formula; space group; system; functional; result; measured
LaNbO4; P-4m2; -; DFT (PBEsol); lowest optical phonon at the zone centre (negative if imaginary) -229.5 cm⁻¹; -
indium scandium oxide (InSc₃O₆); #8; -; SevenNet-0 (machine-learned potential); lowest optical phonon at the zone centre (negative if imaginary) 89.43 cm⁻¹; -
bismuth orthoniobate (BiNbO₄); #65; -; DFT (PBEsol); lowest optical phonon at the zone centre (negative if imaginary) -174.0 cm⁻¹; -
indium gallium selenide (InGaSe₂); #23; -; PET-OMAD-S (machine-learned potential); lowest optical phonon at the zone centre (negative if imaginary) -44.74 cm⁻¹; -
Ge1 O4 Si1; #119; -; DFT (PBEsol); lowest optical phonon at the zone centre (negative if imaginary) 256.8 cm⁻¹; -
Al3 As1 P2; #156; uniaxially strained by +0.75% along [0001]; DFT (PBEsol); lowest optical phonon at the zone centre (negative if imaginary) 74.91 cm⁻¹; -
β′-NbRu; -; ε = +1% along [110], all other strain components zero; DFT (PBE); lowest optical phonon at the zone centre (negative if imaginary) 127.6 cm⁻¹; -
Al3 N2 P1; #44; -; PET-OMat-S (machine-learned potential); lowest optical phonon at the zone centre (negative if imaginary) 189.8 cm⁻¹; -
lithium lutetium indium oxide (Li₂LuInO₄); #119; -; DFT (PBEsol); "lowest optical phonon at the zone centre (negative if imaginary) 78.42 cm⁻¹; mean electronic relative permittivity 4.106"; -
PdIrSi; Amm2; -; PET-OMat-S (machine-learned potential); lowest optical phonon at the zone centre (negative if imaginary) 55.65 cm⁻¹; -
chalcopyrite CdSiAs2; I-42d; -; r2SCAN meta-GGA; lowest optical phonon at the zone centre (negative if imaginary) 51.13 cm⁻¹; -
Ca2 Ge1 O6 V1; #123; -; CHGNet 0.3.0 (machine-learned potential); lowest optical phonon at the zone centre (negative if imaginary) -53.78 cm⁻¹; -
RuNbS4; P-6m2; -; rVV10; lowest optical phonon at the zone centre (negative if imaginary) 24.08 cm⁻¹; -
GaTaC2; R3m; -; MACE-MPA-0 (machine-learned potential); lowest optical phonon at the zone centre (negative if imaginary) 81.04 cm⁻¹; -
lanthanum lutetium niobium oxide (La₂LuNbO₇); #40; -; MACE-MPA-0 (machine-learned potential); lowest optical phonon at the zone centre (negative if imaginary) 31.45 cm⁻¹; -
zinc-blende AlAs; F-43m; -1.5% biaxial strain in the (110) plane; DFT (PBEsol); "lowest optical phonon at the zone centre (negative if imaginary) 359.6 cm⁻¹; mean electronic relative permittivity 9.456"; unstrained AlAs (zincblende, F-43m): electronic permittivity 8.16
tin(IV) sulfide (SnS₂); -; sheet, biaxial strain ε∥ = +3%; r2SCAN meta-GGA; lowest optical phonon at the zone centre (negative if imaginary) 191.5 cm⁻¹; -
In2 S1 Se2; #187; -; MACE-MPA-0 (machine-learned potential); lowest optical phonon at the zone centre (negative if imaginary) -121.7 cm⁻¹; -
intermetallic NiCu₂Al; #216; under 3 GPa; WC; lowest optical phonon at the zone centre (negative if imaginary) 175.7 cm⁻¹; -
intermetallic W₃Ti₂; #12; -; PET-MAD-S 1.6 (machine-learned potential); lowest optical phonon at the zone centre (negative if imaginary) 106.8 cm⁻¹; -
Ga2NP; P-4m2; -3.6% uniaxial strain along [100]; PET-MAD-S 1.6 (machine-learned potential); lowest optical phonon at the zone centre (negative if imaginary) 132.9 cm⁻¹; -
hafnium dioxide (HfO₂); #29; -; DFT (PBE); "lowest optical phonon at the zone centre (negative if imaginary) 116.4 cm⁻¹; mean electronic relative permittivity 4.992"; HfO2 (phase not stated): electronic permittivity 4 (refractive index squared)
intermetallic Au₂In; #139; constrained to the Au₂Al lattice; MACE-MPA-0 (machine-learned potential); lowest optical phonon at the zone centre (negative if imaginary) 121.2 cm⁻¹; -
tantalum niobium phosphide (Ta₂Nb₃P₅); #187; -; PET-MAD-S 1.6 (machine-learned potential); lowest optical phonon at the zone centre (negative if imaginary) 78.64 cm⁻¹; -